Calculated properties

Crystal	System	Method	Remark	Highest defect-mode frequency in the harmonic, fixed-host approximation [cm⁻¹]	Bader charge q_Bader of that F [e]
F on O's site in amorphous InGaZnO4 (cooled at 3 K/ps)	charge -1, as a fluoride ion, with two electrons trapped near it, with F bonded to Ga at 2.10 Å, Zn at 2.14 Å, In at 2.17 Å	r2SCAN	a learned potential made the glass; in a larger cell the conduction band may take its electrons	378	-0.80